Simulation summary

* gas-phase protolysis ScCp2Cl + HCOOH → Sc(HCOO)CpCl + CpH: ωB97X-D3(BJ) Sc-O distance (new bond, first product) 2.13 Å, MBO(Sc–O) for the new bond in the first product 1.04, Sc Hirshfeld charge (first product) 0.53 e, H–C internuclear separation for the new bond in the second-listed product 1.11 Å, Mayer bond order of the second product's new hydrogen–carbon bond 0.92
* the transition state of the gas-phase protolysis Sc(acac)3 + HI → Sc(acac)2I + Hacac, singlet path, step 2 of 2; Hacac: acetylacetone (enol), acac: acetylacetonate: ωB97X-D3(BJ) interatomic distance R(Sc-O) for the bond cleaved during the reaction 2.19 Å, Mayer bond order of the Sc–O bond broken in the reaction 0.66, interatomic distance R(H-I) for the bond cleaved during the reaction 2.11 Å, Mayer bond order of the H–I bond broken in the reaction 0.39, Sc-I internuclear distance for the bond formed in going from reactants to products 3.73 Å, Mayer bond order (MBO) of the Sc–I bond created during the reaction 0.15